Fr2CuAsCl6 (space group Fm-3m) was studied in r2SCAN+rVV10, where its m*$_{DOS}$ (electrons) equals 0.90 m_e, its effective density of states at the conduction band edge at room temperature equals 2.1e+19 cm⁻³, its energy offset of the second conduction band from the first equals 2.03 eV, its effective hole mass equals 0.49 m_e, its hole DOS effective mass equals 1.4 m_e and its N$_{V}$ (300 K) equals 4e+19 cm⁻³.
TlAgB$_{2}$Cl$_{8}$ (space group R-3) was studied in r2SCAN+rVV10, where its m*$_{DOS}$ (electrons) equals 1.1 m_e, its effective density of states at the conduction band edge at room temperature equals 2.8e+19 cm⁻³, its energy offset of the second conduction band from the first equals 0.70 eV, its effective hole mass equals 4.7 m_e, its hole DOS effective mass equals 9.3 m_e and its N$_{V}$ (300 K) equals 7.1e+20 cm⁻³.
HgNpVI6 (space group P312) was studied in r2SCAN+U+rVV10, where its m*$_{DOS}$ (electrons) equals 14 m_e, its effective density of states at the conduction band edge at room temperature equals 1.3e+21 cm⁻³, its energy separation to the next conduction band of the same spin equals 0.00 eV, its energy separation to the opposite-spin conduction band minimum equals 0.87 eV, its effective hole mass equals 0.73 m_e and its hole DOS effective mass equals 0.48 m_e.
Within DFT (r2SCAN), K$_{3}$Ca$_{2}$NbO$_{6}$ (space group C2/m) is found to have a m*$_{DOS}$ (electrons) of 1.7 m_e, an effective density of states at the conduction band edge at room temperature of 5.5e+19 cm⁻³, an energy offset of the second conduction band from the first of 0.27 eV, an effective hole mass of 4.7 m_e, a hole DOS effective mass of 13 m_e and a N$_{V}$ (300 K) of 1.2e+21 cm⁻³.
Within DFT (r2SCAN), Na$_{3}$PtGa$_{3}$O$_{8}$ (space group R-3m) is found to have a m*$_{DOS}$ (electrons) of 2.0 m_e, an effective density of states at the conduction band edge at room temperature of 7.3e+19 cm⁻³, an energy offset of the second conduction band from the first of 0.84 eV, an effective hole mass of 6.7 m_e, a hole DOS effective mass of 15 m_e and a N$_{V}$ (300 K) of 1.4e+21 cm⁻³.
RaFeTeO$_{6}$ (space group P312) was studied in r2SCAN+U, where its m*$_{DOS}$ (electrons) equals 1.5 m_e, its effective density of states at the conduction band edge at room temperature equals 4.8e+19 cm⁻³, its energy separation to the next conduction band of the same spin equals 3.87 eV, its energy separation to the opposite-spin conduction band minimum equals 1.32 eV, its effective hole mass equals 4.5 m_e and its hole DOS effective mass equals 3.4 m_e.
Sr$_{3}$AlN$_{3}$ (space group P6$_{3}$/m) was studied in DFT (r2SCAN), where its m*$_{DOS}$ (electrons) equals 0.25 m_e, its effective density of states at the conduction band edge at room temperature equals 3.2e+18 cm⁻³, its energy offset of the second conduction band from the first equals 1.60 eV, its effective hole mass equals 2.4 m_e, its hole DOS effective mass equals 4.8 m_e and its N$_{V}$ (300 K) equals 2.6e+20 cm⁻³.
Within r2SCAN+rVV10, MgInGaTe$_{4}$ (space group I-4) is found to have a m*$_{DOS}$ (electrons) of 0.54 m_e, an effective density of states at the conduction band edge at room temperature of 9.8e+18 cm⁻³, an energy offset of the second conduction band from the first of 0.08 eV, an effective hole mass of 0.70 m_e, a hole DOS effective mass of 2.2 m_e and a N$_{V}$ (300 K) of 8e+19 cm⁻³.
Within r2SCAN+rVV10, SbBr$_{3}$ (space group Pnma) is found to have a m*$_{DOS}$ (electrons) of 3.0 m_e, an effective density of states at the conduction band edge at room temperature of 1.3e+20 cm⁻³, an energy offset of the second conduction band from the first of 0.00 eV, an effective hole mass of 1.8 m_e, a hole DOS effective mass of 3.4 m_e and a N$_{V}$ (300 K) of 1.6e+20 cm⁻³.
Within r2SCAN+rVV10, NH$_{4}$AlBr$_{4}$ (space group I4$_{1}$/a) is found to have a m*$_{DOS}$ (electrons) of 0.37 m_e, an effective density of states at the conduction band edge at room temperature of 5.7e+18 cm⁻³, an energy offset of the second conduction band from the first of 1.62 eV, an effective hole mass of 4.9 m_e, a hole DOS effective mass of 9.4 m_e and a N$_{V}$ (300 K) of 7.2e+20 cm⁻³.
Within r2SCAN+rVV10, γ-S (space group P2/c) is found to have a m*$_{DOS}$ (electrons) of 4.3 m_e, an effective density of states at the conduction band edge at room temperature of 2.2e+20 cm⁻³, an energy offset of the second conduction band from the first of 0.00 eV, an effective hole mass of 2.1 m_e, a hole DOS effective mass of 3.4 m_e and a N$_{V}$ (300 K) of 1.5e+20 cm⁻³.
Ba$_{6}$N$_{3}$HBr$_{2}$ (space group P-3m1) was studied in r2SCAN+rVV10, where its m*$_{DOS}$ (electrons) equals 1.5 m_e, its effective density of states at the conduction band edge at room temperature equals 4.8e+19 cm⁻³, its energy offset of the second conduction band from the first equals 0.01 eV, its effective hole mass equals 2.1 m_e, its hole DOS effective mass equals 5.0 m_e and its N$_{V}$ (300 K) equals 2.8e+20 cm⁻³.
Within r2SCAN+rVV10, C16H18CdN12O2S2 (space group P-1) is found to have a m*$_{DOS}$ (electrons) of 12 m_e, an effective density of states at the conduction band edge at room temperature of 1.1e+21 cm⁻³, an energy offset of the second conduction band from the first of 0.02 eV, an effective hole mass of 28 m_e, a hole DOS effective mass of 13 m_e and a N$_{V}$ (300 K) of 1.2e+21 cm⁻³.
K$_{3}$NpPu$_{3}$Se$_{8}$ (space group R-3m) was studied in r2SCAN+rVV10, where its m*$_{DOS}$ (electrons) equals 6.8 m_e, its effective density of states at the conduction band edge at room temperature equals 4.5e+20 cm⁻³, its energy separation to the next conduction band of the same spin equals 0.00 eV, its energy separation to the opposite-spin conduction band minimum equals 0.96 eV, its effective hole mass equals 1.8 m_e and its hole DOS effective mass equals 1.5 m_e.
Within DFT (r2SCAN), LiSrCeS3 (space group Pnma) is found to have a m*$_{DOS}$ (electrons) of 2.3 m_e, an effective density of states at the conduction band edge at room temperature of 8.6e+19 cm⁻³, an energy separation to the next conduction band of the same spin of 0.00 eV, a hole DOS effective mass of 31 m_e, a N$_{V}$ (300 K) of 4.3e+21 cm⁻³ and a separation of the two highest valence bands in the VBM spin channel of 0.00 eV.
Within DFT (r2SCAN), Si(CN$_{2}$)$_{2}$ (space group Pn-3m) is found to have a m*$_{DOS}$ (electrons) of 6.2 m_e, an effective density of states at the conduction band edge at room temperature of 3.9e+20 cm⁻³, an energy offset of the second conduction band from the first of 0.00 eV, an effective hole mass of 1.1 m_e, a hole DOS effective mass of 7.0 m_e and a N$_{V}$ (300 K) of 4.7e+20 cm⁻³.